{"compound": "orthorhombic Ga5AsSb4(100) surface", "space_group": "Imm2", "system": "d_slab = 8.7 Å", "method": "DFT (PBE)", "average nearest-neighbor distance [Å]": 2.600, "film thickness (nucleus to nucleus) [Å]": 7.193, "shortest interatomic distance [Å]": 2.464}
{"compound": "trigonal Sn2GeSi(11-20) surface", "space_group": "P3m1", "system": "4.2 Å layer with hydrogen surface passivation", "method": "DFT (PBEsol)", "valence band maximum below the vacuum level [eV]": 5.33}
{"compound": "NaLiTaNbO6", "space_group": "R3", "method": "DFT (PBE)", "electron band mass [m_0]": 1.40}
{"compound": "Bi3SbS3Te3", "space_group": "Pm", "system": "sheet, 2 layers", "method": "PBE+D3(BJ)", "average nearest-neighbor distance [Å]": 2.893, "thickness between the outermost atoms [Å]": 16.93, "average layer-to-layer distance [Å]": 9.757}
{"compound": "monoclinic HfSiGeN4", "space_group": "Cm", "method": "DFT (PBE)", "remark": "doubtful: it includes the strain energy of another functional's geometry", "energy relative to the composition-weighted average of HfGe2N4 and HfSi2N4 in their R3m forms [meV/atom]": 25.86}
{"compound": "Ni2Ga3", "space_group": "P-3m1", "method": "DFT (PBE)", "formation energy [eV atom⁻¹]": -0.42}
{"compound": "Ni2GeSi", "space_group": "P21", "system": "(100) surface, 4.7 Å film", "method": "PET-OMat-S (machine-learned potential)", "surface formation energy [J/m2]": 0.66}
{"compound": "tetragonal Ca2CrMoO8", "space_group": "I-4m2", "method": "DFT (PBE)", "remark": "doubtful", "direction-averaged hole mass mh (harmonic mean) [m_0]": 8.292, "energy relative to the composition-weighted average of CaCrO4 and CaMoO4 in their I41/amd forms [meV/atom]": 0.101}
{"compound": "hexagonal PdZn3", "space_group": "P-6m2", "system": "V_Zn^0 center (next to 3 Pd and 9 Zn), 36-atom supercell", "method": "DFT (r2SCAN)", "average outward relaxation of the first-neighbor shell around the defect [Å]": -0.047, "largest atomic shift in the host crystal [Å]": 0.071}
{"compound": "trigonal Ti3VAl2C2", "space_group": "P3m1", "system": "Ta_Ti center (site 3 of 3), 1 of 12 replaced", "method": "DFT (r2SCAN)", "cell parameter a [Å]": 3.007, "length of lattice vector c [Å]": 13.60, "mean distance between the dopant and its 3 nearest neighbours [Å]": 2.136, "relative change in mean atomic volume [%]": 0.249}
{"compound": "InGa2As3", "space_group": "Imm2", "system": "(010) surface, 18.7 Å film", "method": "WC", "valence band maximum below the vacuum level [eV]": 4.84}
{"compound": "Zr2S2SeTe", "system": "V_S^0 center (site 2 of 2) in a sheet, 36-atom supercell", "method": "DFT (PBE)", "remark": "doubtful", "electron work function [eV]": 4.75}
{"compound": "Al3In2GaTe2Se4", "system": "isolated sheet", "method": "DFT (PBEsol)", "average nearest-neighbor distance [Å]": 2.525, "thickness between the outermost atoms [Å]": 5.387, "cell parameter a [Å]": 3.925, "unit-cell edge length b [Å]": 20.34, "mean interatomic distance between indium and its 4 nearest neighbouring atoms [Å]": 2.689, "mean interatomic distance between aluminum and its 4 nearest neighbouring atoms [Å]": 2.560}
{"compound": "defect chalcopyrite CdIn2Te4", "method": "DFT (PBE)", "remark": "doubtful", "direction-averaged optical dielectric constant": 9.772, "orientationally averaged refractive index in the long-wavelength limit": 3.126}
{"compound": "tetragonal NaAu2", "space_group": "I41/amd", "system": "at a (001) biaxial strain of -0.5%", "method": "PBE+D4", "DOS near EF (about ±0.4 eV) [states/eV per atom]": 0.271}
{"compound": "4H-Ge(0001) surface", "space_group": "P63/mmc", "system": "19.7 Å layer with hydrogen surface passivation", "method": "r2SCAN+D3(BJ)", "electron affinity χ [eV]": 4.02}